{"compound": "O on Co/Ni/Co(0001) (ε = +1%)", "method": "the mean of r2SCAN and BEEF-vdW", "O adsorption energy at 1/4 ML coverage [eV]": -2.77, "differential Ead of O (θ from 1/4 to 1/2 ML) [eV]": -1.75, "differential O adsorption energy from 1/2 to 1 ML [eV]": -1.17, "adsorbate-induced work function change at 1/4 ML [eV]": 0.49, "ν⊥(O) at 1/4 ML [1/cm]": 477, "energy of interchanging the first and second layers of the O-covered surface [eV atom⁻¹]": 0.11}
{"compound": "oxygen on +3%-strained Al_ML/Ag(111)", "method": "r2SCAN (VASP)", "O adsorption energy at 1/4 ML coverage [eV]": -4.38, "differential Ead of O (θ from 1/4 to 1/2 ML) [eV]": -5.14, "adsorbate-induced work function change at 1/4 ML [eV]": -0.20, "ν⊥(O) at 1/4 ML [1/cm]": 403}
{"compound": "O adlayer on a monolayer Mo film on the Ag(111) substrate", "method": "the mean of r2SCAN and BEEF-vdW", "O adsorption energy at 1/4 ML coverage [eV]": -4.70, "differential Ead of O (θ from 1/4 to 1/2 ML) [eV]": -4.58, "differential O adsorption energy from 1/2 to 1 ML [eV]": -3.88, "adsorbate-induced work function change at 1/4 ML [eV]": -0.53, "ν⊥(O) at 1/4 ML [1/cm]": 427, "energy of interchanging the first and second layers of the O-covered surface [eV atom⁻¹]": 1.7}
{"compound": "oxygen on a monolayer of Fe on Zn on Fe(110) at -3.5% strain", "method": "r2SCAN (VASP)", "O adsorption energy at 1/4 ML coverage [eV]": -3.60, "differential Ead of O (θ from 1/4 to 1/2 ML) [eV]": -1.99, "differential O adsorption energy from 1/2 to 1 ML [eV]": -1.34, "ν⊥(O) at 1/4 ML [1/cm]": 467}
{"compound": "O adlayer on a monolayer Pt film on the Pd(111) substrate", "method": "r2SCAN (VASP, four layers)", "O adsorption energy at 1/4 ML coverage [eV]": -1.25, "differential Ead of O (θ from 1/4 to 1/2 ML) [eV]": -0.495, "differential O adsorption energy from 1/2 to 1 ML [eV]": 0.711, "adsorbate-induced work function change at 1/4 ML [eV]": 0.077}
{"compound": "oxygen on -3%-strained Fe_ML/Rh(111)", "method": "r2SCAN (our DFT code)", "O adsorption energy at 1/4 ML coverage [eV]": -3.81, "differential Ead of O (θ from 1/4 to 1/2 ML) [eV]": -2.67, "differential O adsorption energy from 1/2 to 1 ML [eV]": -1.53, "adsorbate-induced work function change at 1/4 ML [eV]": 0.33}
{"compound": "oxygen on +2%-strained Re_ML/Os(0001)", "method": "r2SCAN (our DFT code)", "O adsorption energy at 1/4 ML coverage [eV]": -3.91, "differential Ead of O (θ from 1/4 to 1/2 ML) [eV]": -3.68, "differential O adsorption energy from 1/2 to 1 ML [eV]": -3.30, "ν⊥(O) at 1/4 ML [1/cm]": 540}
{"compound": "O adsorbed on monolayer Mo on Rh/Os(0001)", "method": "r2SCAN (our DFT code)", "O adsorption energy at 1/4 ML coverage [eV]": -4.40, "differential Ead of O (θ from 1/4 to 1/2 ML) [eV]": -4.41, "differential O adsorption energy from 1/2 to 1 ML [eV]": -3.82, "adsorbate-induced work function change at 1/4 ML [eV]": -0.36}
{"compound": "O on Fe/Ni/Fe(110) (ε = -3.5%)", "method": "r2SCAN (VASP)", "O adsorption energy at 1/4 ML coverage [eV]": -3.44, "differential Ead of O (θ from 1/4 to 1/2 ML) [eV]": -1.83, "differential O adsorption energy from 1/2 to 1 ML [eV]": -1.03, "ν⊥(O) at 1/4 ML [1/cm]": 493}
{"compound": "oxygen on -4.9%-strained Re_ML/W(110)", "method": "BEEF-vdW (Quantum ESPRESSO)", "O adsorption energy at 1/4 ML coverage [eV]": -3.12, "differential Ead of O (θ from 1/4 to 1/2 ML) [eV]": -2.90, "differential O adsorption energy from 1/2 to 1 ML [eV]": -2.37, "adsorbate-induced work function change at 1/4 ML [eV]": 0.31, "ν⊥(O) at 1/4 ML [1/cm]": 521}
{"compound": "O on Pt/Ag/Pt(111) (ε = +3.5%)", "method": "the mean of r2SCAN and BEEF-vdW", "O adsorption energy at 1/4 ML coverage [eV]": -1.52, "adsorbate-induced work function change at 1/4 ML [eV]": -0.16, "ν⊥(O) at 1/4 ML [1/cm]": 399, "energy of interchanging the first and second layers of the O-covered surface [eV atom⁻¹]": 0.41}
{"compound": "O/Ir/Ir/Os(0001) at +4% strain", "method": "PET-MAD (a learned potential)", "O adsorption energy at 1/4 ML coverage [eV]": -3.28, "differential Ead of O (θ from 1/4 to 1/2 ML) [eV]": -2.53, "differential O adsorption energy from 1/2 to 1 ML [eV]": -1.76, "ν⊥(O) at 1/4 ML [1/cm]": 393}
{"compound": "oxygen on the (110) face of niobium", "method": "r2SCAN (VASP, free layers: 2, k points: 12, layers: 4)", "O adsorption energy at 1/4 ML coverage [eV]": -4.99, "adsorbate-induced work function change at 1/4 ML [eV]": -0.17}
{"compound": "oxygen on Sc(0001)", "method": "HSE06 (our DFT code)", "O adsorption energy at 1/4 ML coverage [eV]": -6.79, "differential Ead of O (θ from 1/4 to 1/2 ML) [eV]": -6.73, "differential O adsorption energy from 1/2 to 1 ML [eV]": -6.64, "adsorbate-induced work function change at 1/4 ML [eV]": -0.27}
{"compound": "oxygen on Co(0001)", "method": "BEEF-vdW (Quantum ESPRESSO)", "O adsorption energy at 1/4 ML coverage [eV]": -2.62, "differential Ead of O (θ from 1/4 to 1/2 ML) [eV]": -1.65, "differential O adsorption energy from 1/2 to 1 ML [eV]": -0.892, "adsorbate-induced work function change at 1/4 ML [eV]": 0.69}
{"compound": "atomic oxygen on the Tc monolayer supported on V(110) at a strain of -4.5%", "method": "PET-MAD (a learned potential)", "O adsorption energy at 1/4 ML coverage [eV]": -3.75, "differential Ead of O (θ from 1/4 to 1/2 ML) [eV]": -3.55, "differential O adsorption energy from 1/2 to 1 ML [eV]": -2.79, "ν⊥(O) at 1/4 ML [1/cm]": 546}